Calculated properties

formula	space group	system	theory	remark	result
NiV2O6	Amm2	(010) surface, 5.3 Å film	r2SCAN+rVV10	-	surface energy 0.58 J/m2
Ta3TiVC5	R3m	-	HSE06 hybrid DFT	-	mean density of states in a window of roughly ±0.4 eV centred on E_F 0.271 states/eV per atom
indium aluminum arsenide InAl2As3	P3m1	point defect Va_Al^{0} (site 4 of 4), 36-atom cell	HSE06 hybrid DFT	doubtful	theoretical widest DOS gap near the Fermi level E_F 0.425 eV; net spin magnetisation per cell 1 μ_B
vanadium carbide V4C3	R-3m	(10-11) surface, 7.5 Å film	DFT (PBEsol)	-	surface energy 3.79 J/m2
Ag-Al compound Ag5Al6	C2/m	-	r2SCAN meta-GGA	-	mean density of states in a window of roughly ±0.4 eV centred on E_F 0.286 states/eV per atom
rock-salt YP	-	point defect Te_P, 1 in 16	HSE06 hybrid DFT	doubtful: it includes the strain energy of another functional's geometry	substitution energy E_sub 0.15 eV
strontium indium oxide Sr3InO	Pmma	point defect Va_In^{0}, 30-atom cell	r2SCAN meta-GGA	-	mean density of states in a window of roughly ±0.4 eV centred on E_F 0.527 states/eV per atom
wolframite-type MoNiO4	-	point defect Bi_Ni, 1 in 4	DFT (PBEsol)	not the ground state	net spin magnetisation per cell 5 μ_B; largest on-site spin moment 1.416 μ_B
InGa6As3Sb4	Imm2	neutral Sb vacancy (site 4 of 4), 28-atom cell	HSE06 hybrid DFT	doubtful	theoretical highest occupied to lowest unoccupied eigenvalue gap 0.000 eV
niobium cobalt arsenide Nb4CoAs	P4/mcc	-	SevenNet-l3i5 (machine-learned potential)	-	V/N 16.7 Å³/atom
Cd4GeSiO8	P2/m	neutral Si-on-Cd antisite (site 1 of 2), 28-atom cell	r2SCAN+D3(BJ)	-	theoretical widest DOS gap near the Fermi level E_F 1.148 eV; theoretical highest occupied to lowest unoccupied eigenvalue gap 0.000 eV
La2W2O9	P-1	Bi substituting for W (5-fold site), 1 in 4	PBEsol0	-	theoretical widest DOS gap near the Fermi level E_F 2.879 eV; theoretical highest occupied to lowest unoccupied eigenvalue gap 2.879 eV; net spin magnetisation per cell 1 μ_B; largest on-site spin moment 0.556 μ_B
AlTa2C MAX phase	P6_3/mmc	point defect Mn_Al, 25% Mn	SOGGA	-	mean density of states in a window of roughly ±0.4 eV centred on E_F 0.376 states/eV per atom
SnGe11Si4	P1	-	GFN1-xTB (tight binding)	-	mean density of states in a window of roughly ±0.4 eV centred on E_F 0.098 states/eV per atom
Co-Ni-Ag-Cu compound Co7Ni2AgCu2	Cm	point defect Va_Co^{0} (site 2 of 7), 36-atom cell	DFT (PBEsol)	-	mean density of states in a window of roughly ±0.4 eV centred on E_F 1.192 states/eV per atom; electron spin polarization in an energy window around E_F -70.21 %; net spin magnetisation per cell 36.83 μ_B; largest on-site spin moment 1.737 μ_B
cesium calcium manganese chloride CsCaMnCl6	C2	(100) surface, 3.5 Å film	HSE12	-	electron affinity χ 5.41 eV
pyrite-type MgO2	-	point defect Nb_Mg, 1 in 8	PBEsol+SOC	-	net spin magnetisation per cell 3 μ_B; largest on-site spin moment 0.614 μ_B; largest single-atom μ_orb (magnitude) 0.003 μ_B
calcium zirconium phosphide CaZrP2	R-3m	point defect Sc_Zr, 1 in 7	rev-vdW-DF2	-	mean density of states in a window of roughly ±0.4 eV centred on E_F 0.209 states/eV per atom
3R-AlCuO2	-	point defect Pd_Al, 1 in 13	RS-DDH	-	net spin magnetisation per cell 1 μ_B
CaV2O5	P21/m	Se substituting for O (next to 3 V), 1 in 20	r2SCAN meta-GGA	-	net spin magnetisation per cell 0.000 μ_B; largest on-site spin moment 0.774 μ_B
In3GaSe3S	R3m	neutral Se vacancy (site 1 of 3), 32-atom cell	DFT-LDA	-	theoretical widest DOS gap near the Fermi level E_F 0.236 eV; theoretical highest occupied to lowest unoccupied eigenvalue gap 0.236 eV
calcium rhodium silicide CaRh2Si2	I4/mmm	(100) surface, 6.1 Å film	r2SCAN+SOC	-	theoretical energy gap 0.00 eV
lanthanum bismuth telluride La2BiTe	R-3m	-	optB88-vdW	-	mean density of states in a window of roughly ±0.2 eV centred on E_F 0.448 states/eV per atom; average Fermi velocity 6.247 10⁵ m/s
CaAl2Te4	P4/nbm	(100) surface, 8.0 Å film	HSE06 hybrid DFT	-	surface energy 0.13 J/m2